Computed values

Within HSE06+D3(BJ), hexagonal Se3TeV2 (P-6m2) (on the lattice of Mo2Se3Te) is found to have a magnetic moment of 0.35 μB/atom.
monoclinic AgNi3Pd (C2/c) was studied in DFT-HSE06, where its magnetic moment equals 0.60 μB/atom.
cubic triiron aluminide (Fe3Al) (Fm-3m) (+3.6% biaxial strain in the (111) plane, other dimensions held) was studied in DFT-HSE06, where its magnetic moment equals 2.11 μB/atom. As measured, unstrained Fe3Al (Fm-3m) has a saturation moment per atom of 1.3 μB.
Within r²SCAN+D3(BJ), monoclinic OSe2VY (C2/m) (at 2.5 GPa) is found to have a magnetic moment of 0.40 μB/atom.